Computed values

Compound  Space group  Theory  Formation energy [eV atom⁻¹]
Mo2NbTa3  No. 123  PBEsol  -0.1